First-principles data

crystal & space group & case & method & remark & result \\
\hline
HfZrNi$_2$Cu$_2$Al$_2$ & P3m1 & (1+1) SL & PET-OMat-S (machine-learned potential) & - & Debye temperature (elastic) 383.5 K \\
Ti4AlGaO2 & P-3m1 & 2 + 2 superlattice & BEEF-vdW & - & formation energy from the elements -1.47 eV per atom \\
Cs$_2$PtH$_2$ & I4/mmm & - & PBEsol & - & volume per atom 24.9 Å³/atom \\
TiPtNiCd & I-4m2 & - & AM05 & doubtful: it includes the strain energy of another functional's geometry & formation energy from the elements -0.43 eV per atom \\